Computed values

Formula & Method & Remark & Result \\
\hline
Pt adatom on free-standing single-layer 1H-MoS$_{2}$ with a 21.8° tilt boundary of 5- and 7-fold rings containing Mo-Mo bonds & r2SCAN+rVV10 & not checked against measurements; leaving the opening costs more & energy barrier for passing through the monolayer from the landing site 1.60 eV \\
isolated Fe atom on defective free-standing ML 1T-ZrS$_{2}$ (one V_S, upper S sublayer) & HSE06+rVV10 on r2SCAN+rVV10 geometries & not checked against measurements & penetration barrier from above, relative to the landing site 1.62 eV; bottom-to-top penetration barrier (E$_{b}$) from the as-landed adsorbed state 1.90 eV \\
one Y atom on free-standing monolayer h-BN with a four-atom hole (one N and its three neighbours) whose 6 rim atoms each carry one H & rev-vdW-DF2 on r2SCAN+rVV10 geometries & not checked against measurements & energy barrier for passing through the monolayer from the landing site 0.70 eV; cross-layer diffusion barrier from the global-minimum site 0.76 eV \\